barium tellurite in No. 11 was studied in MACE-MPA-0 (machine-learned potential), where its formation energy equals -2.1 eV per atom.